{"formula": "amorphous InGaZnO₄", "case": "O atom (bonded to 2 In and 1 Ga; 3.07 Å from the defect) at an O vacancy holding one H (charge -1; as H on metal; the missing O was bonded to 3 In and 1 Ga; nearest metals Ga at 1.5 Å, Zn at 1.9 Å, Ga at 2.2 Å, Zn at 3.2 Å and Ga at 3.3 Å)", "xc": "DFT (r2SCAN)", "remark": "such values missed their lab check; a learned potential made the glass; metals trap two of the electrons, and in HSE06 such forms are almost never as stable as charge +1", "quadrupole coupling C_Q of ¹⁷O [MHz]": -5.44, "field-gradient asymmetry η": 0.58}